r²SCAN gives AlBiS2 (P2/c) a cell length a of 8.429 angstrom, a unit-cell edge length b of 3.518 angstrom, a length of lattice vector c of 6.119 angstrom, a mass density of 5.654 g/cc, a mean nearest-neighbour distance of 2.504 angstrom and a β (conventional cell) of 103.7 deg.
HSE predicts that YTaO4 (Pmn21, #31) has a cell length a of 3.545 angstrom, a unit-cell edge length b of 7.911 angstrom and a length of lattice vector c of 5.460 angstrom.